Computed values

Calculations on the reaction Mo(PhMe)2(g) + 22 (CH3)2NNH2(g) → Mo(s) + 22 HN(CH3)2(g) + 14 HCN(g) + 8 NH3(g) with rev-vdW-DF2 (remark: this method missed its lab check, putting depositions too far uphill) yield a ΔE_rxn (electronic) of -3.17 eV, a reaction free energy at 200 °C with each gas at 1 bar of -21.74 eV, a reaction free energy at 300 °C with each gas at 1 bar of -25.26 eV and a reaction free energy at 400 °C with each gas at 1 bar of -28.78 eV.
Calculations on the reaction Ru(EtCp)2(g) + 19 H2(g) → Ru(s) + 14 CH4(g) with RPBE//rev-vdW-DF2 (remark: this method missed its lab check, putting depositions too far uphill) yield a ΔE_rxn (electronic) of -15.99 eV, a reaction free energy at 200 °C with each gas at 1 bar of -10.72 eV, a reaction free energy at 300 °C with each gas at 1 bar of -10.19 eV and a reaction free energy at 400 °C with each gas at 1 bar of -9.59 eV.